First-principles data

Formula; Space group; Method; Result; experiment
3R-molybdenum diselenide; -; r2SCAN+D4; "holes' least distance to the next band, among the states near their edge 1.67 eV; hole mass in the lightest direction 0.80 mₑ; hole mass in the heaviest direction 1.21 mₑ; holes' distance to the next band at their edge 1.79 eV; mean electron mass within the layers 0.57 mₑ"; MoSe2 (phase not stated): hole mass = 0.67 m_e (monolayer, spin-resolved, lighter of two spin-split valence bands)
Cd3Se2Br2; Pmc2_1, no. 26; r2SCAN+D4; "holes' least distance to the next band, among the states near their edge 0.05 eV; hole mass in the lightest direction 0.34 mₑ; holes' distance to the next band at their edge 0.13 eV; mean hole mass within the layers 0.55 mₑ"; -
antimony selenobromide (SbSeBr); Pnma, no. 62; r2SCAN+D4; "holes' least distance to the next band, among the states near their edge 0.29 eV; hole mass in the lightest direction 0.76 mₑ; hole mass in the heaviest direction 1.43 mₑ; holes' distance to the next band at their edge 0.46 eV"; -
BiCdO2Cl; P21/m; r2SCAN+D4; "holes' least distance to the next band, among the states near their edge 0.23 eV; hole mass in the lightest direction 1.81 mₑ; hole mass in the heaviest direction 6.22 mₑ; holes' distance to the next band at their edge 0.54 eV"; -
CuHS; Pmn2_1, no. 31; r2SCAN+D4; "holes' least distance to the next band, among the states near their edge 1.07 eV; hole mass in the lightest direction 0.22 mₑ; hole mass in the heaviest direction 2.50 mₑ; holes' distance to the next band at their edge 1.16 eV; mean electron mass within the layers 0.26 mₑ"; -
I-copper tungsten selenide; -; r2SCAN+D4; "holes' least distance to the next band, among the states near their edge 0.00 eV; hole mass in the lightest direction 0.77 mₑ; hole mass in the heaviest direction 3.89 mₑ; holes' distance to the next band at their edge 0.01 eV; ratio of the heaviest to the lightest hole mass within the layers 1.0; hole mass in the lightest direction within the layers 0.77 mₑ"; -
Y2GeI2; R-3m, no. 166; r2SCAN+D4; "holes' least distance to the next band, among the states near their edge 0.00 eV; hole mass in the lightest direction 0.66 mₑ; hole mass in the heaviest direction 13.39 mₑ; holes' distance to the next band at their edge 0.00 eV; mean electron mass within the layers 0.27 mₑ"; -
Mn2Ga2O7; Fd-3m; r2SCAN+U; "holes' least distance to the next band, among the states near their edge 0.00 eV; hole mass in the lightest direction 1.63 mₑ; hole mass in the heaviest direction 1.63 mₑ; holes' distance to the next band at their edge 0.00 eV; distance from the electrons' edge to the other spin's 1.06 eV; distance from the holes' edge to the other spin's 0.01 eV"; -
Ge2Br; P-3m1, no. 164; r2SCAN+D4; "holes' least distance to the next band, among the states near their edge 0.00 eV; hole mass in the lightest direction 0.32 mₑ; hole mass in the heaviest direction 3.79 mₑ; holes' distance to the next band at their edge 0.00 eV; mean electron mass within the layers 0.08 mₑ"; -
LiCuWSe4; I222, no. 23; r2SCAN+D4; "holes' least distance to the next band, among the states near their edge 0.21 eV; hole mass in the lightest direction 0.84 mₑ; holes' distance to the next band at their edge 0.80 eV; ratio of the heaviest to the lightest hole mass within the layers 59.5; hole mass in the lightest direction within the layers 0.84 mₑ"; -
rhombohedral germanium telluride; -; r2SCAN+D4; "holes' least distance to the next band, among the states near their edge 1.49 eV; hole mass in the lightest direction 0.19 mₑ; hole mass in the heaviest direction 0.26 mₑ; holes' distance to the next band at their edge 1.65 eV; complexity factor of the electrons 9.0"; hole mass = 0.3 m_e (2e+20 carriers per cm³, density-of-states)
silver bifluoride (AgHF2); P4/mmm, no. 123; r2SCAN+D4; "holes' least distance to the next band, among the states near their edge 0.00 eV; hole mass in the lightest direction 1.86 mₑ; hole mass in the heaviest direction 26.34 mₑ; holes' distance to the next band at their edge 0.23 eV"; -
WMo2Se6; P3m1, no. 156; r2SCAN+D4; "holes' least distance to the next band, among the states near their edge 0.09 eV; hole mass in the lightest direction 0.87 mₑ; hole mass in the heaviest direction 2.01 mₑ; holes' distance to the next band at their edge 0.39 eV; mean hole mass within the layers 0.87 mₑ"; -
WS4; Cm, no. 8; r2SCAN+D4; "holes' least distance to the next band, among the states near their edge 0.31 eV; hole mass in the lightest direction 0.94 mₑ; hole mass in the heaviest direction 4.34 mₑ; holes' distance to the next band at their edge 0.34 eV; mean electron mass within the layers 0.33 mₑ"; -
Hg2AsI; Pmma; r2SCAN+D4; "holes' least distance to the next band, among the states near their edge 0.00 eV; hole mass in the lightest direction 0.23 mₑ; hole mass in the heaviest direction 15.91 mₑ; holes' distance to the next band at their edge 0.04 eV; mean mass of the heavier carrier 0.59 mₑ"; -
Rb2MnCl6; Fm-3m; r2SCAN+U+rVV10; "holes' least distance to the next band, among the states near their edge 0.00 eV; hole mass in the lightest direction 1.98 mₑ; hole mass in the heaviest direction 1.98 mₑ; holes' distance to the next band at their edge 0.00 eV"; -
Ag2HgSI2; Cmc2_1, no. 36; r2SCAN+D4; "holes' least distance to the next band, among the states near their edge 0.04 eV; hole mass in the lightest direction 1.35 mₑ; hole mass in the heaviest direction 2.34 mₑ; holes' distance to the next band at their edge 0.12 eV"; -
ordered GaI0.5Br0.5; Amm2, no. 38; r2SCAN+D4; "holes' least distance to the next band, among the states near their edge 0.82 eV; hole mass in the lightest direction 0.18 mₑ; hole mass in the heaviest direction 3.04 mₑ; holes' distance to the next band at their edge 1.04 eV; mean hole mass within the layers 0.29 mₑ; distance from the electrons' edge to the other spin's 0.00 eV"; -
HfSb2Se5; P-3m1, no. 164; r2SCAN+D4; "holes' least distance to the next band, among the states near their edge 0.68 eV; hole mass in the lightest direction 0.41 mₑ; hole mass in the heaviest direction 0.64 mₑ; holes' distance to the next band at their edge 1.22 eV; mean electron mass within the layers 0.45 mₑ"; -
LiBiO2; Pnma; r2SCAN+D4; "holes' least distance to the next band, among the states near their edge 0.00 eV; hole mass in the lightest direction 0.33 mₑ; hole mass in the heaviest direction 20.88 mₑ; holes' distance to the next band at their edge 0.02 eV; mean hole mass within the layers 0.47 mₑ"; -
ordered ZnGeAs0.5P1.5; Fmm2, no. 42; r2SCAN+D4; "holes' least distance to the next band, among the states near their edge 0.13 eV; hole mass in the lightest direction 0.11 mₑ; hole mass in the heaviest direction 3.53 mₑ; holes' distance to the next band at their edge 0.17 eV; mean mass of the heavier carrier 0.25 mₑ; contrast between the electrons' and the holes' directions 15.3"; -
Tl2MnVCl6; Fm-3m, no. 225; r2SCAN+U+rVV10; "holes' least distance to the next band, among the states near their edge 0.00 eV; hole mass in the lightest direction 4.12 mₑ; hole mass in the heaviest direction 4.12 mₑ; holes' distance to the next band at their edge 0.00 eV"; -
ScTeI; Pmmn, no. 59; r2SCAN+D4; "holes' least distance to the next band, among the states near their edge 0.26 eV; hole mass in the lightest direction 0.21 mₑ; hole mass in the heaviest direction 9.97 mₑ; holes' distance to the next band at their edge 0.31 eV; mean hole mass within the layers 0.28 mₑ; distance from the electrons' edge to the other spin's 0.00 eV"; -
AgHCO3; P-1, no. 2; r2SCAN+D4; "holes' least distance to the next band, among the states near their edge 0.53 eV; hole mass in the lightest direction 1.06 mₑ; hole mass in the heaviest direction 38.7 mₑ; holes' distance to the next band at their edge 1.30 eV; mean hole mass within the layers 2.13 mₑ"; -
LiNb3I8; P3m1, no. 156; r2SCAN+D4; "holes' least distance to the next band, among the states near their edge 0.77 eV; hole mass in the lightest direction 1.85 mₑ; hole mass in the heaviest direction 3.55 mₑ; holes' distance to the next band at their edge 0.91 eV; mean hole mass within the layers 3.55 mₑ"; -
platinum(II) sulfide (PtS); P4_2/m, no. 84; r2SCAN+D4; "holes' least distance to the next band, among the states near their edge 0.00 eV; hole mass in the lightest direction 0.69 mₑ; hole mass in the heaviest direction 6.20 mₑ; holes' distance to the next band at their edge 0.00 eV; limited density-of-states mass of the electrons 0.72 mₑ"; -
lutetium chloride (LuCl3); P6_3/mmc, no. 194; r2SCAN+D4; "holes' least distance to the next band, among the states near their edge 0.33 eV; hole mass in the lightest direction 1.34 mₑ; hole mass in the heaviest direction 15.91 mₑ; holes' distance to the next band at their edge 0.41 eV; limited density-of-states mass of the electrons 0.97 mₑ"; -
NaMnIO6; P312, no. 149; r2SCAN+U; "holes' least distance to the next band, among the states near their edge 0.02 eV; hole mass in the lightest direction 5.52 mₑ; hole mass in the heaviest direction 7.88 mₑ; holes' distance to the next band at their edge 0.13 eV"; -
Ga3GeS3; R-3m, no. 166; r2SCAN+D4; "holes' least distance to the next band, among the states near their edge 0.00 eV; hole mass in the lightest direction 0.25 mₑ; holes' distance to the next band at their edge 0.00 eV; mean hole mass within the layers 0.25 mₑ"; -
1T-zirconium disulfide; -; r2SCAN+D4; "holes' least distance to the next band, among the states near their edge 0.07 eV; hole mass in the lightest direction 0.38 mₑ; hole mass in the heaviest direction 2.47 mₑ; holes' distance to the next band at their edge 0.46 eV; mean electron mass within the layers 0.56 mₑ"; -
cubic thallium manganese chloride; -; r2SCAN+U+rVV10; "holes' least distance to the next band, among the states near their edge 0.00 eV; hole mass in the lightest direction 2.79 mₑ; hole mass in the heaviest direction 2.79 mₑ; holes' distance to the next band at their edge 0.00 eV"; -
ZrPI; Pmmn, no. 59; r2SCAN+D4; "holes' least distance to the next band, among the states near their edge 0.26 eV; hole mass in the lightest direction 0.10 mₑ; hole mass in the heaviest direction 0.98 mₑ; holes' distance to the next band at their edge 0.31 eV; mean electron mass within the layers 0.57 mₑ"; -